At the r2SCANh level, AlIn2N3 in Cmc21 shows a net magnetization of 0.00 μB per atom. According to r2SCAN, NiCrSb2 in P-3m1 has a net magnetization of 0.00 μB per atom. At the r2SCAN level, AlMnCr2V in R3m shows a net magnetization of 0.00 μB per atom. According to r2SCAN+rVV10, BiTl in Pmma has a net magnetization of 0.00 μB per atom. At the r2SCAN level, NiZnAl4 in P4/mcc shows a net magnetization of 0.00 μB per atom. According to HSE06, Mo4Ga3Se11 in P321 has a net magnetization of 0.00 μB per atom. At the HSE06 level, InCd2AsS2 in Pmn21 shows a net magnetization of 0.00 μB per atom. At the r2SCAN+U level, 4H-Ba0.5Sr0.5MnO3 shows a net magnetization of 0.00 μB per atom. According to r2SCAN, Nb2HfScN4 in P-3m1 has a net magnetization of 0.00 μB per atom. According to r2SCANh, BeZn3S4 in R3m has a net magnetization of 0.00 μB per atom. At the r2SCAN level, Cu2Pd2Li in R-3m shows a net magnetization of 0.00 μB per atom. According to r2SCAN, Zn2Rb2Sb2I in I4/mmm has a net magnetization of 0.00 μB per atom. According to r2SCAN, W6HgO18 in P6 has a net magnetization of 0.00 μB per atom. At the r2SCAN level, PtBe5 in F-43m shows a net magnetization of 0.00 μB per atom. According to r2SCAN+rVV10, Tc4YSi in Cmcm has a net magnetization of 0.00 μB per atom. According to r2SCAN, Zn2GeS4 in I-42m has a net magnetization of 0.00 μB per atom. At the HSE06 level, Be2PN3 in Imm2 shows a net magnetization of 0.00 μB per atom. At the r2SCANh level, ZnMo3Te2Se2 in P-1 shows a net magnetization of 0.00 μB per atom. According to r2SCANh, K2CdTiSe4 in I-42m has a net magnetization of 0.00 μB per atom. According to r2SCAN+rVV10, RuMg2LiH7 in P63/mmc has a net magnetization of 0.00 μB per atom. According to PBEsol, Ag11ScLi2B4 in P-3m1 has a net magnetization of 0.00 μB per atom. At the r2SCAN+rVV10 level, Ti6Hf5CoYCa3O28 in P1 shows a net magnetization of 0.00 μB per atom. At the r2SCAN level, ordered Cd0.5Zn0.5S in P-4m2 shows a net magnetization of 0.00 μB per atom. At the r2SCAN level, Ta3BiS6 in P63/mcm shows a net magnetization of 0.00 μB per atom.